First-principles data

BVO4 (I-4), -0.8% uniaxial strain along [110]
functional: vdW-DF
remark: doubtful
hole mass (harmonic mean over directions): 2.888 m_e

LiPdCoF6 (P42nm)
functional: r2SCAN meta-GGA
magnetic moment: 0.2 μB per atom